Compound & Space group & Case & Method & Remark & Highest optical phonon frequency at Γ [cm-1] \\
\hline
Ga4 Hg1 P4 Te1 & R3m, rhombohedral & -1.2% (0001) biaxial strain & r2SCAN & without LO-TO splitting & 375 \\
Ga2 S2 Te1 & Cc, monoclinic & +1.5% strain applied along the [100] axis & PBEsol & without LO-TO splitting & 375 \\